First-principles data

triclinic Ag3F8 (space group No. 2) was studied in DFT (r2SCAN), where its density equals 4.77 g/cm³ and its cohesive energy equals 2.63 eV/atom.

Within DFT-PBE, rhombohedral RbCsSe (space group No. 148) is found to have a density of 2.89 g/cm³, an E_compound − E_competing phases of 79 meV atom⁻¹ and a cohesive energy of 2.36 eV/atom.

tetragonal RhFeV (space group No. 107) was studied in DFT (r2SCAN), where its density equals 8.78 g/cm³, its E_compound − E_competing phases equals 79 meV atom⁻¹, its cohesive energy equals 5.15 eV/atom and its N(EF) equals 0.54 per eV per atom.

Within DFT (r2SCAN), Mn4FeIr3H (space group P4/mmm) is found to have a density of 13.00 g/cm³, an E_compound − E_competing phases of 45 meV atom⁻¹, a cohesive energy of 4.90 eV/atom and a N(EF) of 0.44 per eV per atom.

Within DFT (r2SCAN), KEuCu2Te4 (space group P4mm) is found to have a density of 6.23 g/cm³, an E_compound − E_competing phases of 28 meV atom⁻¹, a cohesive energy of 3.27 eV/atom and a N(EF) of 0.49 per eV per atom.

Within r²SCAN+rVV10, HgAu2SnTe4 (space group Pc) is found to have a density of 7.76 g/cm³, an E_compound − E_competing phases of 89 meV atom⁻¹ and a cohesive energy of 2.79 eV/atom.

tetragonal NiSrSi3 (space group No. 107) was studied in DFT-PBE, where its density equals 4.43 g/cm³, its E_compound − E_competing phases equals -33 meV atom⁻¹, its cohesive energy equals 4.46 eV/atom and its N(EF) equals 0.33 per eV per atom.

Li3FeO4 (space group I-42m) was studied in r²SCAN+U, where its density equals 2.81 g/cm³ and its E_compound − E_competing phases equals 135 meV atom⁻¹.

Within r²SCAN+D4, monoclinic (C4H6N2Br)Br (space group No. 11) is found to have a density of 1.99 g/cm³ and an E_compound − E_competing phases of 265 meV atom⁻¹.

In experiments on CrK3O8 (I-42m), the density is 2.89 g/cm³ (tetragonal). Within DFT-PBE, tetragonal CrK3O8 (space group No. 121) is found to have a density of 2.73 g/cm³, an E_compound − E_competing phases of 254 meV atom⁻¹ and a cohesive energy of 3.80 eV/atom.

In experiments on CrPb2O5 (C2/m), the density is 7.073 g/cm³ (phoenicochroite, from unit cell, X-ray). Within DFT (r2SCAN), phoenicochroite (CrPb2O5) is found to have a density of 6.98 g/cm³, an E_compound − E_competing phases of -30 meV atom⁻¹ and a cohesive energy of 4.59 eV/atom.

Within DFT-PBE, monoclinic BiCs3Br6 (space group No. 14) is found to have a density of 3.83 g/cm³, an E_compound − E_competing phases of -7 meV atom⁻¹ and a cohesive energy of 2.74 eV/atom.

Within DFT (r2SCAN), trigonal Hf2TeS3 (space group No. 156) is found to have a density of 6.26 g/cm³, an E_compound − E_competing phases of 34 meV atom⁻¹, a cohesive energy of 5.54 eV/atom and a N(EF) of 0.14 per eV per atom.

Measurements on SrCsI3 (Cmcm) find a density of 4.25 g/cm³ (single crystal, Eu-doped). Within rev-vdW-DF2, orthorhombic SrCsI3 (space group No. 63) is found to have a density of 4.29 g/cm³ and an E_compound − E_competing phases of 0 meV atom⁻¹.

Within DFT (r2SCAN), orthorhombic TcRb2OF4 (space group No. 63) is found to have a density of 3.97 g/cm³, an E_compound − E_competing phases of -18 meV atom⁻¹ and a cohesive energy of 4.43 eV/atom.

monoclinic HfMnO4 (space group No. 13) was studied in r²SCAN+U, where its density equals 8.03 g/cm³ and its E_compound − E_competing phases equals 50 meV atom⁻¹.